Computed values

According to GGA-PBE, trigonal Sc4K2O7 (P-31m) has a mass density of 3.25 g/cm³, an energy relative to competing phases of 36 meV atom⁻¹ and a cohesive energy Ec of 6.10 eV per atom.
According to r2SCAN+rVV10, orthorhombic KSiF5·H2O (Cmme) has a mass density of 2.62 g/cm³, an energy relative to competing phases of 3 meV atom⁻¹ and a cohesive energy Ec of 4.51 eV per atom.
At the r²SCAN level, monoclinic PtCs4CN2 (C2/m) shows a mass density of 4.62 g/cm³, an energy relative to competing phases of 0 meV atom⁻¹ and a cohesive energy Ec of 3.59 eV per atom.
At the r2SCAN+rVV10 level, KLi2Be3P3 (P-31m) shows a mass density of 1.97 g/cm³ and a cohesive energy Ec of 3.53 eV per atom.
At the r2SCAN+rVV10 level, triclinic NbNS4 (P-1) shows a mass density of 2.90 g/cm³ and a cohesive energy Ec of 4.59 eV per atom.
According to GGA-PBE, hexagonal NbAgS2 (P63/mmc) has a mass density of 5.70 g/cm³, an energy relative to competing phases of -20 meV atom⁻¹, a cohesive energy Ec of 4.73 eV per atom and a N(EF) of 0.14 per eV per atom.
According to r²SCAN, monoclinic Mn2Sr2As2O (P21/m) has a mass density of 4.65 g/cm³, an energy relative to competing phases of 58 meV atom⁻¹ and a cohesive energy Ec of 4.12 eV per atom.
At the GGA-PBE level, tetragonal Ru2SmSi2 (I4/mmm) shows a mass density of 7.91 g/cm³, an energy relative to competing phases of -150 meV atom⁻¹ and a N(EF) of 0.48 per eV per atom.
At the GGA-PBE level, hexagonal BiSrLi (P63/mmc) shows a mass density of 5.62 g/cm³, an energy relative to competing phases of 12 meV atom⁻¹ and a cohesive energy Ec of 2.75 eV per atom.
According to r2SCAN+rVV10, trigonal CrTmTeO6 (P-31c) has a mass density of 6.94 g/cm³ and an energy relative to competing phases of -3 meV atom⁻¹.
At the r²SCAN level, tetragonal SrB2C2 (I4/mcm) shows a mass density of 3.73 g/cm³, an energy relative to competing phases of -38 meV atom⁻¹ and a cohesive energy Ec of 6.26 eV per atom.
At the r2SCAN+rVV10 level, triclinic TaKSiS5 (P-1) shows a mass density of 3.04 g/cm³, an energy relative to competing phases of 73 meV atom⁻¹ and a cohesive energy Ec of 4.74 eV per atom.
According to r²SCAN, orthorhombic IrHfH (Cmcm) has a mass density of 16.04 g/cm³, an energy relative to competing phases of 81 meV atom⁻¹, a cohesive energy Ec of 5.92 eV per atom and a N(EF) of 0.34 per eV per atom.
According to r2SCAN+U, monoclinic MnCuAg2O4 (P2/m) has a mass density of 6.90 g/cm³ and an energy relative to competing phases of 5 meV atom⁻¹.
According to r2SCAN+U, NiVO3 (Cmcm) has a mass density of 3.82 g/cm³.
At the GGA-PBE level, tetragonal PtRb2Br2Cl4 (I4/mmm) shows a mass density of 3.91 g/cm³, an energy relative to competing phases of 3 meV atom⁻¹ and a cohesive energy Ec of 2.93 eV per atom.